Computed values

At the DD-PBE0 on HSE06 geometries level, a N interstitial defect in monoclinic zirconia (P2₁/c, #14) (charge 0, spin 1/2, about C1 symmetry, nucleus: Zr with 7 O at 2.05 to 2.35 Å and 1 N at 2.74 Å, 2.74 Å from the atom with the most spin) (remark: this charge is never the stable one) shows a ⁹¹Zr quadrupole coupling constant CQ of -40.9 MHz and a spin density integrated over the atom's Voronoi cell of 0.004 electrons.
At the HSE06 level, Ge on the Hf site in monoclinic ordered Hf₀.₅Zr₀.₅O₂ (Pc, #7) (polar orthorhombic phase, Hf and Zr in alternate (001) planes, charge +1, spin 1/2, about C1 symmetry, nucleus: Zr with 7 O at 2.01 to 2.39 Å, 2.39 Å from the atom with the most spin) shows a ⁹¹Zr quadrupole coupling constant CQ of -51.7 MHz, an EFG asymmetry (Vxx − Vyy)/Vzz of 0.37, a spin density integrated over the atom's Voronoi cell of -0.006 electrons, a PAW-sphere s spin population of the atom of -0.001 electrons and a d-projected spin magnetization within the atom's PAW sphere of -0.004 electrons.